{"formula": "gaseous IrCl", "case": "name: iridium monochloride", "xc": "G0W0@ωB97X-D3(BJ)//ωB97X-D3(BJ)", "remark": "not checked against measurements", "EB of occupied level 13 (numbered from the HOMO, degenerate levels grouped) [eV]": 13.4, "EB of occupied level 14 (numbered from the HOMO, degenerate levels grouped) [eV]": 13.6, "EB of occupied level 15 (numbered from the HOMO, degenerate levels grouped) [eV]": 24.4}
{"formula": "H3PO4-aided Si-O hydrolysis step in aqueous etching of Al silicate (cluster model Si(OH)3-OAl(OH)2(H2O))", "case": "associative pathway, 3 additional explicit waters, etchant concentration 1 mol/L", "xc": "r²SCAN-D4/SMD//B3LYP-D4", "remark": "this method missed its lab check; the change with temperature is unreliable; the metal has fewer neighbors than in many solids, so may react far more easily than its film; the metal may hold too few waters; forms with a further bridge, which can be much lower, were left out", "log10 k (Eyring, per bond, k in s⁻¹, 80 °C, 1 M etchant)": 1.2}
{"formula": "HfO2/Si(001) stack", "case": "Hf atom (bonded to 5 O at 1.99 to 2.08 Å and 1 Cl at 2.73 Å; bonded to the added Cl; 2.5 Å into the amorphous HfO2 from the interface) at a Si dangling bond (backed by three Si) with added Cl (charge 0; at the interface) in a stack", "xc": "PBEsol ΔSCF on HSE06 geometries", "remark": "atoms' shifts narrowly missed their lab check; one small model of the interface; a final state kept from drawing electrons into an empty level; the frozen core made Hf's shifts 21% too large in test molecules", "Hf 4f binding energy shift relative to the average inside the defect-free amorphous HfO2 [eV]": -0.07, "Hf 4f initial-state shift with respect to the average binding energy in the interior of the amorphous HfO2 without the defect [eV]": 0.08, "core-hole screening part of the hafnium 4f XPS peak shift from the mean position inside the defect-free amorphous HfO2 layer [eV]": -0.15}
{"formula": "the reaction Ru(EtCp)(dmpd)* → Ru(cyclo[C(CHCH3)CHCHCHCH])(dmpd)* + H* on Ru(0001) precovered with 7.5 CO per nm²", "case": "1.59 nm² cell, dmpd: 2,4-dimethylpentadienyl", "xc": "harmonic transition-state theory on r²SCAN+rVV10//rev-vdW-DF2", "remark": "the same calculation in rev-vdW-DF2 missed its lab check on clean surfaces' barriers; any barrier to entering the layer is left out; may be too fast, as any rise to the separated fragments isn't counted", "log10 of the probability of reaction per impinging gas molecule at 300 °C, provided the layer does not block it": 0.0}
{"formula": "amorphous SiOCN (hydrogen content 11 at.%, cell composition Si40O40N18C10H14)", "case": "reaction Si-O + H2S → Si-SH + H-O of one molecule with one Si-O bond, average of 3 typical bonds", "xc": "r²SCAN on r²SCAN+rVV10 geometries", "remark": "the same calculation in r2SCAN+rVV10 missed its lab check on reaction energies; the glass is a bond-switching model; at some sites the attacked bond doesn't fully break", "ΔrE relative to the infinitely separated molecule and glass, negative if exoergic [eV]": 2.43}
{"formula": "ceria (CeO2)", "sg": "Fm-3m", "case": "interstitial Co", "xc": "r²SCAN", "Bader charge on Co for defect charge state q = +4 [e]": 1.49, "Bader charge on Co for defect charge state q = +2 [e]": 1.22, "Bader charge on Co for defect charge state q = +1 [e]": 1.03}
{"formula": "reaction Ni(CH2CHCH2)(Cp)* → Ni(CH2CHCH)(Cp)* + H* on Ni-terminated δ-Ni2Si(100) (axes b < a < c) precovered with 2.9 N(CH3)2 per nm²", "case": "1.05 nm² of surface per periodic cell", "xc": "optB88-vdW//rev-vdW-DF2", "remark": "the same calculation in rev-vdW-DF2 missed its lab check on clean surfaces' barriers; the layer rearranges into a higher form than its reference, and a lower one may exist; an adsorbate's ring lies on the surface, and has nearly left its metal; the surface itself rearranges", "forward activation barrier from the adsorbed reactant [eV]": 0.72}
{"formula": "amorphous In-Ga oxide (In:Ga = 1:1)", "case": "O atom (neighbours In at 2.07 Å (which has 6 O), In at 2.16 Å (6 O), In at 2.19 Å (5 O), In at 2.21 Å (5 O)), defect-free, quenched sample 7, 1 eV broadening, energy scale calibrated to ZnO's measured peak", "xc": "r²SCAN with a full core hole", "remark": "such values missed their lab check; a learned potential made the glass", "O K-edge absorption threshold (taken at a cross-section of 0.25 Mb) [eV]": 531.94, "intensity-weighted mean energy of the O K-edge absorption (528–548 eV) [eV]": 538.17, "E_peak (O K-edge XAS, peak 1 of 2) [eV]": 533.6, "position of the 2nd of 2 oxygen K-edge absorption peaks [eV]": 538.8}
{"formula": "monoclinic ZrO2", "sg": "P21/c", "case": "Cl on O's site next to interstitial H, charge -1, spin 1/2, on the O site with 3 Zr at a mean 2.09 Å, about C1 symmetry, nucleus: H with 2 Zr at 1.94 to 2.11 Å and 1 O at 2.20 Å, part of the defect, 3.52 Å from the atom with the most spin", "xc": "HSE", "¹H Fermi contact coupling [MHz]": -0.10, "T(¹H) (A∥ = A_iso + 2T) [MHz]": 1.35, "net spin within the atom's Voronoi cell [electrons]": 0.009}
{"formula": "amorphous In-Ga-Zn oxide (In:Ga:Zn = 1:3:6)", "case": "Zn atom (with a share of the trapped electrons; neighbours O at 1.94, 1.98 and 1.99 Å; nearest metal Zn at 2.39 Å; 3.46 Å from the defect) at interstitial H (charge -1; as a hydroxyl; nearest metals Zn at 2.2 Å, Zn at 2.4 Å, Ga at 2.4 Å, Zn at 2.7 Å and Zn at 2.8 Å)", "xc": "HSE06 on r²SCAN geometries", "remark": "such values missed their lab check; a learned potential made the glass; metals trap two of the electrons, and in HSE06 such forms are almost never as stable as charge +1; includes a lasting rearrangement of the glass; the sign means little, as η is near 1", "⁶⁷Zn quadrupolar coupling constant C_Q [MHz]": 9.2, "asymmetry parameter η of the electric field gradient tensor": 0.80}
{"formula": "zincblende AlSb", "case": "W(Al) defect, charge state +1, 2 unpaired electrons, free-carrier scattering neglected", "xc": "PBEsol (partly with r²SCAN force constants) + T-matrix and Boltzmann transport", "remark": "the same calculation in r2SCAN missed its lab check on dopants that give free carriers; the defect's scattering is probably a little low; leaves out scattering by the defect's spin or reorientation", "defect concentration for a 10% reduction in lattice thermal conductivity at 300 K [cm⁻³]": 3.8e+18, "defect concentration for a 50% reduction in lattice thermal conductivity at 300 K [cm⁻³]": 6.4e+19}
{"formula": "bare amorphous Al2O3", "case": "surface Al atom (bonded to 5 O; 2.4 Å below the adsorbate-free surface's top heavy atom) beside intact adsorbed AlCl3, coverage 0.90 per nm²", "xc": "r²SCAN on r²SCAN+rVV10 geometries", "remark": "one small patch, and a learned potential made the glass; partly dissociated, with a bond stretched by over 18%; a bond of the surface opens", "Bader atomic charge q(Al) in the electronic ground state [e]": 2.50, "final-state partial charge on Al from Bader analysis, including the charge of the core hole [e]": 2.94}
{"formula": "silicon (space group Fd-3m) substitutionally doped with magnesium to 3.9×10²⁰ atoms/cm³ (0.781 atomic percent)", "case": "periodic dopants in the neutral charge state, lattice vectors of the r2SCAN-relaxed undoped host, spin-orbit effects omitted", "xc": "TASK on r²SCAN geometries", "remark": "not checked against measurements; its carriers are neither clearly free nor bound", "CBM shift upon doping, with host-core alignment [eV]": 0.035, "fraction of spectral weight preserved at the conduction band edge [%]": 97, "proportion of the CBM wavefunction residing on Mg [%]": 0.2, "exchange splitting of the conduction band minimum (minority minus majority spin) [eV]": 0.013}
{"formula": "Si diffusion along the Σ13 (510)[001] symmetric tilt grain boundary in bcc Mo", "xc": "RPBE", "remark": "the same calculation in r2SCAN missed its lab check; may depend on the cell's width", "activation enthalpy of diffusion in the [1-50] direction, including any defect formation enthalpy [eV]": 3.98, "minimum activation energy over directions, referenced to bulk diffusion [eV]": -1.47, "effective boundary activation energy with segregation, Qgb + E_seg, minus the bulk activation energy (lowest-Q direction) [eV]": -2.46}
{"formula": "clean (110) face of GeO2 in the tetragonal rutile structure", "case": "etch step *Ge + *OH + HBr(g) → *Ge-Br + H2O(g) (HBr turning OH into H2O; once the site has reacted with 1 HBr), computational cell spanning 1.07 nm² in the surface plane", "xc": "RPBE//r²SCAN+rVV10", "remark": "not checked against measurements; sensitive to the slab's thickness", "E(TS) − E(adsorbed reactants) [eV]": 0.14, "relative TS energy (separated reactants = 0) [eV]": 0.22, "E(TS) − E(adsorbed products) [eV]": 0.18}
{"formula": "amorphous indium gallium zinc oxide with an atomic ratio of In:Ga:Zn = 2:1:2", "case": "O atom (bonded to 3 In and 1 Zn; 3.16 Å from the defect) at interstitial H (charge -1; as H on metal; nearest metals In at 1.8 Å, In at 2.0 Å, Zn at 2.4 Å, Zn at 2.7 Å and In at 3.2 Å)", "xc": "r²SCAN", "remark": "not checked against measurements; a learned potential made the glass; usually not the lowest form at this charge; without the cell's charged background, about 0.2 eV higher per unit of positive charge; with the core hole its sign may differ", "initial-state contribution to the O 1s binding energy shift from the average over O atoms in the defect-free film [eV]": 0.17, "O 1s BE shift (initial state only, same atom, defective minus pristine) [eV]": 0.00}
{"formula": "non-crystalline InGaZnO4", "case": "H atom (neighbours Zn at 1.67 Å (which has 3 O), Zn at 1.70 Å (3 O); nearest O at 2.47 and 2.49 Å) at an O vacancy holding one H (charge 0; as H on metal; the missing O was bonded to 2 Ga and 2 Zn; nearest metals Zn at 1.7 Å, Zn at 2.0 Å, Ga at 2.2 Å, Ga at 2.4 Å and Zn at 3.4 Å)", "xc": "HSE06 on r²SCAN geometries", "remark": "a learned potential made the glass; this form is never the stable one in HSE06", "s contribution to the local spin moment in the PAW sphere [electrons]": 0.002}
{"formula": "quartz (SiO2)", "sg": "P3221", "case": "S(O)–V(O), charge +1, spin 1/2, about C1 symmetry, nucleus: O with 2 Si at 1.61 Å, 4.64 Å from the atom with the most spin", "xc": "HSE", "remark": "this charge is never the stable one", "¹⁷O A-tensor eigenvalue of smallest magnitude [MHz]": -11.9, "¹⁷O principal hyperfine coupling constant (middle by magnitude) [MHz]": -12.0, "principal component of A(¹⁷O) with the largest absolute value [MHz]": -15.8, "core-polarization contribution to the ¹⁷O isotropic hyperfine coupling constant [MHz]": 0.75}
{"formula": "vapor-phase ligand metathesis of MoO2Cl2 with GeH4 giving MoH(O)2Cl and GeH3Cl", "xc": "ωB97X-D3(BJ)", "molar activation entropy from infinitely separated reactants along the singlet reaction path at 1 bar and 298 K [J/(mol K)]": -140.1, "ΔZPE‡ (singlet, relative to separated reactants) [kJ mol⁻¹]": 5.5}
{"formula": "oxygen interstitial close to the amorphous HfO2/amorphous InGa3Zn2O8 interface", "case": "located 1.1 Å inside the amorphous InGa3Zn2O8 layer from interface 1, coordinated by 1 Hf + 1 O at charge +2 and by 1 Ga + 1 Hf + 1 In at charge -2", "xc": "r²SCAN", "remark": "one site in one model; includes a wider rearrangement of the stack; not converged with the cell's size; the same calculation in HSE06 missed its lab check", "effective electron correlation energy, U_eff, of the defect in charge state 0 [eV]": 0.54, "effective electron correlation energy, U_eff, of the defect in charge state -1 [eV]": -0.76}
{"formula": "zinc-blende ZnS(110), with one H2S for each top Zn, a third of them split into SH and H", "case": "band of the S-H stretch of hydrogen-bonded SH2 bonded to Zn (the higher in wavenumber of 2 such; one mode per cell), 1.2 nm² cell", "xc": "GGA-PBEsol", "remark": "not checked against measurements", "infrared intensity I⊥ (per cell, field perpendicular to the surface plane) [km/mol]": 38}
{"formula": "cubic boron monoarsenide", "case": "Er on the B site", "xc": "DD-RSH-CAM", "remark": "not converged with the cell's size", "zero-phonon line (ZPL) for electron capture at q = +1 [eV]": 1.15, "Franck–Condon shift for electron capture at charge +1 [eV]": 0.27, "mean energy of the phonons coupled to electron capture by a center of charge +1 [meV]": 27, "classical electron capture barrier for charge state +1 [eV]": 0.72, "emission peak energy for radiative electron capture in charge state +1 [eV]": 0.88, "300 K emission peak width (FWHM) for capture of a CBM electron by the +1 charge state [eV]": 0.29}
{"formula": "transition state of the gas-phase ligand exchange SiCl(CH3)3 + SiCl(CH3)3 → SiCl2(CH3)2 + Si(CH3)4", "case": "elementary reaction 1 of 2 in the spin-singlet route", "xc": "ωB97X-D3(BJ)", "imaginary frequency magnitude [cm⁻¹]": 165, "d(H–Si) of the additional bond between the reactants [Å]": 1.91, "Mayer bond order (MBO) of the additional H–Si bond linking the reactants": 0.17, "d(H–Cl) of the additional bond between the reactants [Å]": 1.98, "Mayer bond order (MBO) of the additional H–Cl bond linking the reactants": 0.20, "net Hirshfeld charge on the first reactant moiety [e]": 0.13}
{"formula": "α-GaN", "case": "W(i) defect, charge +2, spin 1, about Cs symmetry, nucleus: N with 4 Ga at 1.99 to 2.00 Å and 1 W at 2.54 Å, 2.54 Å from the atom with the most spin", "xc": "r²SCAN on HSE06 geometries", "¹⁴N quadrupole coupling constant e²qQ/h [MHz]": 0.26, "net spin within the atom's Voronoi cell [electrons]": 0.073}